Calculated properties

BaPtBiO₆ (P312, no. 149), substitutional N impurity at the O site (NO), 1-in-18 replacement
functional: HSE12s
remark: doubtful: the cell isn't fully relaxed
density of states within about 0.4 eV of the Fermi level: 0.294 states/eV per atom

Pt₅GaBi (P4/mmm, no. 123)
functional: TM
density of states within about 0.4 eV of the Fermi level: 0.413 states/eV per atom

Zr6FeZn (C2/m), neutral Zn vacancy, 32-atom cell
functional: r2SCAN
density of states within about 0.4 eV of the Fermi level: 1.030 states/eV per atom
spin polarisation near the Fermi level: -3.90 %
net spin moment of the cell: 3.297 μB
largest spin moment on one atom: 1.935 μB

V₃AlC₂ (P6₃/mmc, no. 194), substitutional N impurity at the C site (N_C), 1-in-16 replacement
functional: r²SCAN+rVV10
density of states within about 0.4 eV of the Fermi level: 0.485 states/eV per atom

MgGdAg (P31m), Y substituting for Gd, 1 in 9
functional: HSE06
remark: not the ground state
density of states within about 0.4 eV of the Fermi level: 0.622 states/eV per atom
spin polarisation near the Fermi level: 5.11 %
net spin moment of the cell: 64.38 μB
largest spin moment on one atom: 7.387 μB

Sr₃Mg₃Ga₈ (C2/m, no. 12), neutral missing Sr atom (VSr) (site 1 of 2), 28-atom simulation cell
functional: MS-B86bl
density of states within about 0.4 eV of the Fermi level: 0.317 states/eV per atom

V2W3C2N3 (P3m1), S substituting for N (next to 6 W), 1 in 12
functional: PBEsol
density of states within about 0.4 eV of the Fermi level: 0.292 states/eV per atom

HoCoIn₅ (P4/mmm, no. 123)
functional: r²SCAN+SOC
density of states within about 0.4 eV of the Fermi level: 0.577 states/eV per atom
largest spin moment on one atom: 3.495 μB
largest orbital moment on one atom, in size: 1.666 μB